First-principles data

gas-phase dissociative electron attachment e⁻ + WCl5(OSiMe3) → WCl4(OSiMe3)⁻ + Cl
functional: ωB97M-V//ωB97X-D3(BJ)
remark: not checked against measurements; far from the other functionals
thermochemical onset at 0 K: -0.90 eV

gas-phase V(NCO)3⁺ production via e⁻ + V(NCO)4 → V(NCO)3⁺ + NCO + 2e⁻
functional: r2SCAN-D4//ωB97X-D3(BJ)
remark: not checked against measurements
thermochemical onset at 0 K: 11.72 eV

gas-phase dissociative electron attachment e⁻ + SnMe3(NCO) → SnMe2(NCO)⁻ + CH3
functional: CCSD(T)//ωB97X-D3(BJ)
remark: not checked against measurements
thermochemical onset at 0 K: 0.48 eV

the gas-phase dissociative electron attachment e⁻ + SiF2(NHtBu) → SiF2⁻ + NHtBu
functional: CCSD(T)//ωB97X-D3(BJ)
remark: not checked against measurements
thermochemical onset at 0 K: 2.07 eV

gas-phase dissociative ionization e⁻ + Al(EtCp)Me → AlMe⁺ + EtCp + 2 e⁻
functional: CCSD(T)//ωB97X-D3(BJ)
remark: not checked against measurements
thermochemical onset at 0 K: 9.78 eV

gas-phase dissociative electron attachment e⁻ + RhCp(vtms) → Rh(vtms) + Cp⁻, vtms: vinyltrimethylsilane
functional: r2SCAN-D4//ωB97X-D3(BJ)
remark: not checked against measurements
thermochemical onset at 0 K: 1.94 eV

gas-phase dissociative ionization e⁻ + HNMe2 → NMe2⁺ (rearranged) + H + 2 e⁻, parent molecule: dimethylamine
functional: CCSD(T)//ωB97X-D3(BJ)
thermochemical onset at 0 K: 9.69 eV

gas-phase ion-pair formation e⁻ + La(OH)(OEt)2 → La(OEt)2⁺ + OH⁻ + e⁻
functional: ωB97M-V//ωB97X-D3(BJ)
remark: not checked against measurements
thermochemical onset at 0 K: 8.19 eV

the gas-phase dissociative ionization e⁻ + CrO2(OH)(OtBu) → CrO(OH)(OtBu) + O⁺ + 2 e⁻
functional: B2GP-PLYP-D3(BJ)//ωB97X-D3(BJ)
remark: not checked against measurements; the double hybrid and the other functionals disagree; spin-contaminated
thermochemical onset at 0 K: 19.83 eV

gas-phase dissociative ionization e⁻ + CrCp(CO)2(NO) → CrCp(CO)2⁺ + NO + 2 e⁻
functional: PBE0-D3(BJ)//ωB97X-D3(BJ)
remark: not checked against measurements; the double hybrid and the other functionals disagree
thermochemical onset at 0 K: 8.98 eV

the gas-phase ion-pair formation e⁻ + Ti(NMe2)3(SMe) → Ti(NMe2)3⁺ + SMe⁻ + e⁻
functional: r2SCAN-D4//ωB97X-D3(BJ)
remark: not checked against measurements
thermochemical onset at 0 K: 7.16 eV

gas-phase ion-pair formation e⁻ + W(CO)4(NMe3) → W(CO)4⁻ + NMe3⁺ + e⁻
functional: PBE0-D3(BJ)//ωB97X-D3(BJ)
remark: not checked against measurements
thermochemical onset at 0 K: 7.26 eV

gas-phase ion-pair formation e⁻ + Y(allyl)3 → Y(allyl)2⁺ + allyl⁻ + e⁻
functional: r2SCAN-D4//ωB97X-D3(BJ)
remark: not checked against measurements
thermochemical onset at 0 K: 7.71 eV

gas-phase dissociative ionization e⁻ + AsMe2(NEtMe) → AsMe(NEtMe)⁺ + CH3 + 2 e⁻
functional: r2SCAN-D4//ωB97X-D3(BJ)
remark: not checked against measurements
thermochemical onset at 0 K: 8.64 eV

gas-phase MoCl5⁺ production via e⁻ + MoCl5(SH) → MoCl5⁺ + SH + 2e⁻
functional: CCSD(T)//ωB97X-D3(BJ)
remark: not checked against measurements; some of this molecule's thresholds have a large triples correction
thermochemical onset at 0 K: 10.01 eV

gas-phase dissociative ionization e⁻ + CoCp(PF3) → Co(PF3) + Cp⁺ + 2 e⁻
functional: PBE0-D3(BJ)//ωB97X-D3(BJ)
remark: not checked against measurements
thermochemical onset at 0 K: 12.30 eV